First-principles data

| Compound | Symmetry | System | Theory | Result |
|---|---|---|---|---|
| GeSiO₄ | P6₃ | - | WC | hole mass (harmonic mean over directions) 2.100 m_e |
| W₄S₅Se₃ | P3m1 | -1% biaxial strain in the (0001) plane | PET-OMAD-S+D3(BJ) (machine-learned potential) | energy relative to the unstrained cell 3.320 meV/atom; mean in-plane stress, positive in tension -3.117 GPa |
| GeSi₅ | I4̄m2 | at 1 GPa | HSE06 hybrid DFT | computed smallest direct gap 1.187 eV |
| cubic RuTe₂ | - | - | DFT (PBEsol) | bulk modulus 128 GPa |